Crystal; System; Method; Remark; In 3d XPS binding energy shift vs. the mean over In atoms in the defect-free film [eV]
melt-quenched amorphous InGaZnO4 (quench rate 270 K/ps); "In atom (with a share of the trapped electrons; neighbours O at 2.11, 2.18, 2.19, 2.44 and 2.58 Å; nearest metal Ga at 2.72 Å; 1.71 Å from the defect) at an O vacancy (charge 0; the missing O was bonded to 2 In and 1 Ga; nearest metals Ga at 1.6 Å, In at 1.7 Å, In at 2.5 Å, In at 3.5 Å and In at 3.5 Å)"; LAK ΔSCF on r2SCAN geometries; "not checked against measurements; a learned potential made the glass"; -0.03